First-principles data

Calculations on a surface Mo atom (bonded to 10 Mo, and to N of the adsorbate; 0.1 Å above the adsorbate-free surface's top heavy atom; one of 2 alike) beside intact adsorbed imidazole on pristine molybdenum (110) substrate (coverage 0.89 per nm²) with r²SCAN on r²SCAN+rVV10 geometries yield a Bader charge of Mo (ground state) of 0.27 e and a Bader charge of Mo (with the core hole, counting its charge) of -0.17 e.